{"formula": "monoclinic LiHg2TlSe2S2", "sg": "C2", "xc": "DFT (r2SCAN)", "effective mass of electrons [mₑ]": 0.09}
{"formula": "cubic CaGeF6", "sg": "Fm-3m", "xc": "DFT (PBEsol)", "remark": "doubtful", "hole eff. mass (directional harmonic avg.) [mₑ]": 4.465}
{"formula": "trigonal CsZnAlF6", "sg": "P312", "xc": "hybrid DFT (HSE06)", "theoretical bandgap energy [eV]": 7.82}
{"formula": "tetragonal LaTiAu2Ga", "sg": "I-4m2", "xc": "MS-PBEl", "mean atomic volume [A^3/atom]": 21.2}
{"formula": "triclinic Na2LiInBr2Cl4", "sg": "P1", "case": "+1.6% strain along [100], no Poisson relaxation", "xc": "r2SCAN+D3(BJ)-ATM", "average high-frequency dielectric constant": 2.705, "polarization-averaged long-wavelength refractive index": 1.645}
{"formula": "Ca4SSe3", "sg": "Cmmm", "xc": "DFT (r2SCAN)", "maximum distance from Ca to its first-shell neighbors [Å]": 2.973}
{"formula": "trigonal VZr2Se6", "sg": "P-31m", "xc": "r2SCAN+D3(BJ)", "theoretical bandgap energy [eV]": 0.00}
{"formula": "marcasite-type ruthenium dinitride", "xc": "DFT (r2SCAN)", "lowest optical-branch frequency at the BZ center (negative for an imaginary mode) [cm⁻¹]": 187.5}
{"formula": "Zn2SnSiN4", "sg": "I-4", "case": "+2% biaxial strain in the (001) plane, other dimensions held", "xc": "hybrid DFT (HSE06)", "theoretical bandgap energy [eV]": 2.53}
{"formula": "rhombohedral InB3N3P", "sg": "R3m", "xc": "GFN1-xTB (tight binding)", "lowest optical-branch frequency at the BZ center (negative for an imaginary mode) [cm⁻¹]": 74.63}
{"formula": "tetragonal NbAg4", "sg": "I4/m", "xc": "DFT (r2SCAN)", "remark": "without LO-TO splitting", "ω_max(Γ) [cm⁻¹]": 180}
{"formula": "orthorhombic La3PAs2", "sg": "Immm", "xc": "r2SCAN+SOC", "DOS near EF (about ±0.2 eV) [states/eV per atom]": 0.037}
{"formula": "tetragonal ordered K2RbAu2Br0.5Cl0.5", "sg": "I-4m2", "xc": "mBEEF", "hole eff. mass (directional harmonic avg.) [mₑ]": 0.357, "mixing enthalpy with respect to I4/mmm Rb6Au4BrCl and I4/mmm K6Au4BrCl [meV atom⁻¹]": 2.753}
{"formula": "Sc3Zn2Sn", "sg": "P4/mmm", "xc": "DFT (PBEsol)", "product of resistivity and electron mean free path in the ab plane [10⁻¹⁶ Ω m²]": 18.14, "ρλ figure of merit for c-axis transport [10⁻¹⁶ Ω m²]": 36.52, "Voigt-Reuss-Hill Poisson ratio ν_VRH": 0.285, "longitudinal wave speed cL in a polycrystal [km/s]": 4.922, "polycrystalline shear wave velocity [km/s]": 2.701, "Debye temperature from elastic wave velocities [K]": 334.7}
{"formula": "orthorhombic Rh2CdGa3", "sg": "Fmmm", "xc": "PET-MAD-S 1.6 (machine-learned potential)", "mean atomic volume [A^3/atom]": 17.8}
{"formula": "TaW3Mo4", "sg": "Pmmm", "xc": "PET-OMat-S (machine-learned potential)", "remark": "without LO-TO splitting", "ω_max(Γ) [cm⁻¹]": 256}
{"formula": "tetragonal diplatinum silicide (Pt2Si)", "sg": "I4/mmm", "case": "uniaxially strained by -1% along [001]", "xc": "AM05", "DOS near EF (about ±0.2 eV) [states/eV per atom]": 0.263, "mean magnitude of the group velocity on the Fermi surface [10⁵ m/s]": 9.902, "E_strained − E_unstrained [meV atom⁻¹]": 0.896, "uniaxial tensile stress (negative in compression) [GPa]": -1.824}
{"formula": "tetragonal manganese aluminum (MnAl)", "sg": "P4/mmm", "case": "at 15 gigapascals", "xc": "rVV10", "remark": "doubtful: the cells may differ in a second way, such as a distortion that only some of them made, so their differences needn't come from the stated change", "DOS near EF (about ±0.2 eV) [states/eV per atom]": 1.053, "mean magnitude of the group velocity on the Fermi surface [10⁵ m/s]": 2.763}
{"formula": "triclinic NICl", "sg": "P-1", "xc": "rVV10", "highest zone-center phonon frequency of the computed cell [cm⁻¹]": 2292}
{"formula": "MgHf2Au3", "sg": "P4/mmm", "case": "at 5 GPa", "xc": "hybrid DFT (HSE06)", "remark": "without LO-TO splitting", "ω_max(Γ) [cm⁻¹]": 255}
{"formula": "monoclinic Ba2AuIn3", "sg": "Cm", "case": "(001) biaxial strain, ε = +1.5%", "xc": "optB86b-vdW", "DOS near EF (about ±0.2 eV) [states/eV per atom]": 0.690}
{"formula": "BaYCuSe3", "sg": "Cmcm", "xc": "vdW-DF-cx", "theoretical bandgap energy [eV]": 1.03}
{"formula": "orthorhombic ordered Cs0.5Rb0.5O", "sg": "Imm2", "xc": "DFT (PBEsol)", "bulk modulus B [GPa]": 27}
{"formula": "Mg2Rh4ZnSi", "sg": "P4/mmm", "xc": "DFT (r2SCAN)", "DOS near EF (about ±0.2 eV) [states/eV per atom]": 0.287}
{"formula": "tetragonal Hf2ZrRh", "sg": "P4/mmm", "xc": "DFT (r2SCAN)", "remark": "without LO-TO splitting", "ω_max(Γ) [cm⁻¹]": 185}
{"formula": "MgTiPd2", "sg": "Fm-3m", "xc": "hybrid DFT (HSE06)", "theoretical bandgap energy [eV]": 0.00}
{"formula": "rhombohedral Cs3Rb2CuSb2", "sg": "R-3m", "xc": "DFT (r2SCAN)", "mean atomic volume [A^3/atom]": 42.3}
{"formula": "HfZrSbP", "sg": "R3m", "xc": "DFT (PBEsol)", "remark": "without LO-TO splitting", "ω_max(Γ) [cm⁻¹]": 385}
{"formula": "monoclinic ordered YAl0.5In0.5O3", "sg": "Cm", "case": "(100) biaxial strain, ε = -2%", "xc": "PET-MAD-S 1.6 (machine-learned potential)", "remark": "without LO-TO splitting", "ω_max(Γ) [cm⁻¹]": 771}
{"formula": "KZrF5", "sg": "Immm", "case": "-1.5% biaxial strain in the (001) plane", "xc": "DFT (PBEsol)", "remark": "without LO-TO splitting", "ω_max(Γ) [cm⁻¹]": 592}
{"formula": "orthorhombic CaYPt2", "sg": "Amm2", "xc": "DFT (PBEsol)", "lowest optical-branch frequency at the BZ center (negative for an imaginary mode) [cm⁻¹]": 73.41, "electron-phonon coupling parameter": 0.202, "electron MFP at 300 K [nm]": 13.31}
{"formula": "tetragonal Al2SiS", "sg": "I-42d", "xc": "PET-MAD-S 1.6 (machine-learned potential)", "C44 [GPa]": 43.54, "Voigt-Reuss-Hill Poisson ratio ν_VRH": 0.294, "longitudinal wave speed cL in a polycrystal [km/s]": 7.300, "polycrystalline shear wave velocity [km/s]": 3.946, "Debye temperature from elastic wave velocities [K]": 470.9}